formula  symmetry  measured  theory  result
CaBi2Se4  R-3m  -  r2SCAN shifted to the HSE06 gap with spin–orbit coupling  refractive index at 589 nm (E ⊥ c) 4.00; refractive index at 589 nm for light polarized along c 3.96
OsAg₂BaCl₈  P-1  -  r2SCAN+rVV10 shifted to the HSE06 gap  refractive index at 589 nm in a direction 7° from the b axis 2.29; refractive index n for 589 nm light polarised nearly normal to the b–c plane 2.13; refractive index at 589 nm normal to the ab plane 2.30
MnLiF₅  Pmmn  -  r2SCAN+U shifted to the HSE06 gap  n (E ∥ a, λ = 589 nm) 1.66; refractive index along the b axis at 589 nm 1.66; refractive index at 589 nm for light polarized along c 1.56
Ba2Ca(PO4)2  C2/m  -  r2SCAN shifted to the HSE06 gap  refractive index at 589 nm at 10° to the c axis 1.62; refractive index along the b axis at 589 nm 1.62; RI at 589 nm (vibration direction 25° from a) 1.63
MnNi₂Na₂O₆  C2/m  -  r2SCAN+U shifted to the HSE06 gap  refractive index at 589 nm for light polarized along c 2.01; refractive index n at 589 nm for polarisation normal to (100) 2.42; refractive index along the b axis at 589 nm 2.62
Sr2SiS4  Pnma  -  r2SCAN shifted to the HSE06 gap  n (E ∥ a, λ = 589 nm) 2.27; refractive index along the b axis at 589 nm 2.25; refractive index at 589 nm for light polarized along c 2.20
PbRaI₄  C2/m  -  r2SCAN shifted to the HSE06 gap with spin–orbit coupling  RI at 589 nm (vibration direction 19° from a) 2.26; refractive index at 589 nm at 14° to the c axis 2.33; refractive index along the b axis at 589 nm 2.40
ZrCaO₃  R-3c  ZrCaO3 (orthorhombic perovskite, Pnma): refractive index 2.06 (at 589 nm, greatest principal value), refractive index 2.05 (at 589 nm, least principal value)  r2SCAN shifted to the HSE06 gap  refractive index at 589 nm (E ⊥ c) 2.03; refractive index at 589 nm for light polarized along c 1.99
Zn₃K₂S₄  Ibam  -  r2SCAN shifted to the HSE06 gap  n (E ∥ a, λ = 589 nm) 2.20; refractive index along the b axis at 589 nm 2.18; refractive index at 589 nm for light polarized along c 2.14
Ca₄PS₂Cl  I4/mmm  -  r2SCAN shifted to the HSE06 gap  refractive index at 589 nm (E ⊥ c) 2.40; refractive index at 589 nm for light polarized along c 2.47
Am₃Cr₄LuO₁₂  Pm  -  r2SCAN+U shifted to the HSE06 gap  refractive index (589 nm, nearly ⊥ ab plane) 2.22; RI at 589 nm (vibration direction 3° from a) 2.27; refractive index along the b axis at 589 nm 2.29
MnPd2O6  P-31m  -  r2SCAN+rVV10 shifted to the HSE06 gap  refractive index at 589 nm (E ⊥ c) 3.27; refractive index at 589 nm for light polarized along c 2.49
NpPaCr₂O₈  C2  -  r2SCAN+U shifted to the HSE06 gap  refractive index along the b axis at 589 nm 2.25; refractive index at 589 nm at 22° to the c axis 2.28; RI at 589 nm (vibration direction 16° from a) 2.54
BaB₂Se₄  Cc  -  r2SCAN+rVV10 shifted to the HSE06 gap  RI at 589 nm (vibration direction 55° from a) 2.40; refractive index along the b axis at 589 nm 2.54; refractive index at 589 nm at 32° to the c axis 2.54
C₉H₆N₆  P-1  -  r2SCAN+rVV10 shifted to the HSE06 gap  RI at 589 nm (vibration direction 26° from a) 1.52; refractive index (589 nm, nearly ⊥ ab plane) 2.09; refractive index at 589 nm in a direction 45° from the b axis 2.11
Ag2Ti4O9  C2/m  -  r2SCAN shifted to the HSE06 gap  refractive index along the b axis at 589 nm 2.26; refractive index at 589 nm at 39° to the c axis 2.30; RI at 589 nm (vibration direction 19° from a) 2.35
InO  I4/mmm  -  r2SCAN shifted to the HSE06 gap  refractive index at 589 nm (E ⊥ c) 2.20; refractive index at 589 nm for light polarized along c 2.68
PtSiSb  P21/c  -  r2SCAN shifted to the HSE06 gap  refractive index along the b axis at 589 nm 4.46; RI at 589 nm (vibration direction 20° from a) 4.72; refractive index at 589 nm at 45° to the c axis 5.11
GaOF  P21/c  -  r2SCAN shifted to the HSE06 gap  RI at 589 nm (vibration direction 16° from a) 1.64; refractive index along the b axis at 589 nm 1.65; refractive index at 589 nm at 28° to the c axis 1.68
Ra3Cr2H12  P-3m1  -  r2SCAN shifted to the HSE06 gap  refractive index at 589 nm (E ⊥ c) 1.93; refractive index at 589 nm for light polarized along c 1.91
Ag₂SrBaH₆  C2/c  -  r2SCAN shifted to the HSE06 gap  refractive index at 589 nm at 5° to the c axis 2.34; refractive index along the b axis at 589 nm 2.42; refractive index n for 589 nm light polarised nearly normal to the b–c plane 2.94
WCoCa₂O₆  R3  -  r2SCAN+U shifted to the HSE06 gap  refractive index at 589 nm (E ⊥ c) 2.24; refractive index at 589 nm for light polarized along c 2.21
Mn₃Mg₂O₇  P-1  -  r2SCAN+U shifted to the HSE06 gap  refractive index at 589 nm in a direction 35° from the b axis 2.14; RI at 589 nm (vibration direction 62° from a) 2.35; refractive index at 589 nm at 27° to the c axis 2.56
V₄CrFeO₁₂  C2  -  r2SCAN+U shifted to the HSE06 gap  RI at 589 nm (vibration direction 35° from a) 2.33; refractive index at 589 nm at 15° to the c axis 2.40; refractive index along the b axis at 589 nm 2.44
Na3Li3CoCl8  R-3m  -  r2SCAN+U shifted to the HSE06 gap  refractive index at 589 nm (E ⊥ c) 1.68; refractive index at 589 nm for light polarized along c 1.67
LaAl3O6  C2/c  -  r2SCAN shifted to the HSE06 gap  refractive index n for 589 nm light polarised nearly normal to the b–c plane 1.71; refractive index along the b axis at 589 nm 1.73; refractive index at 589 nm at 7° to the c axis 1.77
GaCuI₂Br₂  P1  -  r2SCAN+rVV10 shifted to the HSE06 gap  RI at 589 nm (vibration direction 29° from a) 2.12; refractive index at 589 nm in a direction 9° from the b axis 2.15; refractive index at 589 nm at 60° to the c axis 2.22
C₁₂H₁₆O₂  P2₁/c  -  r2SCAN+rVV10 shifted to the HSE06 gap  refractive index along the b axis at 589 nm 1.62; RI at 589 nm (vibration direction 53° from a) 1.66; refractive index at 589 nm at 27° to the c axis 1.72
Rb2Y2HfSe6  C2/m  -  r2SCAN+rVV10 shifted to the HSE06 gap  refractive index at 589 nm normal to the ab plane 2.34; n (E ∥ a, λ = 589 nm) 2.60; refractive index along the b axis at 589 nm 2.61
Al₂RaS₄  Cccm  -  r2SCAN+rVV10 shifted to the HSE06 gap  n (E ∥ a, λ = 589 nm) 2.11; refractive index along the b axis at 589 nm 2.07; refractive index at 589 nm for light polarized along c 2.07
CdYbRb₂As₂  P-4m2  -  r2SCAN+rVV10 shifted to the HSE06 gap  refractive index at 589 nm (E ⊥ c) 2.46; refractive index at 589 nm for light polarized along c 2.53
C30H24N4  P-1  -  r2SCAN+rVV10 shifted to the HSE06 gap  refractive index at 589 nm in a direction 23° from the b axis 1.71; refractive index at 589 nm at 16° to the c axis 2.04; RI at 589 nm (vibration direction 41° from a) 2.46